WSiC2 (P63mc, no. 186), -3% biaxial strain in the (11-20) plane | GGA-PBE | density of states within about 0.2 eV of the Fermi level 0.440 states/eV per atom
AgCuAl2 (Pmm2, no. 25), +3% uniaxial strain along [001] | r²SCAN | density of states within about 0.2 eV of the Fermi level 0.237 states/eV per atom | mean Fermi velocity 8.478 10⁵ m/s | energy relative to the unstrained cell 4.025 meV/atom | uniaxial stress, positive in tension 2.749 GPa
TiNbN2 (P4/mmm) | GGA-PBEsol | density of states within about 0.2 eV of the Fermi level 0.464 states/eV per atom
Fe2Pt3Ni3 (Pmm2, no. 25), +0.8% biaxial strain in the (001) plane | GGA-PBEsol (remark: doubtful) | density of states within about 0.2 eV of the Fermi level 0.777 states/eV per atom
TaTi3Si4 (Pmmm), -0.8% uniaxial strain along [100] | GGA-PBE | density of states within about 0.2 eV of the Fermi level 0.571 states/eV per atom
TiSnSe4, freestanding sheet, -1.5% biaxial strain in its plane | GGA-PBE | density of states within about 0.2 eV of the Fermi level 0.210 states/eV per atom | energy relative to the unstrained cell 4.500 meV/atom | mean in-plane stress, positive in tension -1.174 N/m
AlCu (P-1), -1% uniaxial strain along [001] | GGA-PBE | density of states within about 0.2 eV of the Fermi level 0.219 states/eV per atom | energy relative to the unstrained cell 0.880 meV/atom | uniaxial stress, positive in tension -1.876 GPa
BeSiAs2 (P-6m2, no. 187) | optB88-vdW | density of states within about 0.2 eV of the Fermi level 0.514 states/eV per atom | mean Fermi velocity 6.342 10⁵ m/s
ZrW3TiC5 (R3m, no. 160), at 3 GPa | optB88-vdW | density of states within about 0.2 eV of the Fermi level 0.438 states/eV per atom
AgSn (R-3m), on the lattice of AgAl | r²SCAN | density of states within about 0.2 eV of the Fermi level 0.284 states/eV per atom
Si4C3Ge (P3m1, no. 156) | LAK | density of states within about 0.2 eV of the Fermi level 0.172 states/eV per atom
α-scandium | revPBE | density of states within about 0.2 eV of the Fermi level 1.914 states/eV per atom | mean Fermi velocity 2.433 10⁵ m/s